Calculated properties

* baddeleyite (ZrO2), C on the O site complexed with Hf on the Zr site (C_O–Hf_Zr), charge +1, spin 1/2, on the O site with 3 Zr at a mean 2.09 Å, about C1 symmetry, nucleus: Zr with 7 O at 2.07 to 2.25 Å, 3.06 Å from the atom with the most spin: PBEsol on HSE06 geometries (remark: the isotropic part lacks core polarization) ⁹¹Zr dipolar hyperfine term T (A∥ = a_iso + 2T) -1.24 MHz